Computed values

Formula & Symmetry & Theory & Calculated max. energy gap near EF [eV] & Calculated gap between the highest occupied and lowest unoccupied levels [eV] \\
\hline
InGaSeTe & P3m1 & hybrid DFT (HSE06) & 0.824 & 0.824 \\
indium oxyfluoride (InOF) & No. 70 & DFT (LDA) & 1.089 & 1.089 \\